[PW91] LiZnP, slab model of the (110) surface, about 14 Å thick: calculated E_g^dir = 1.317 eV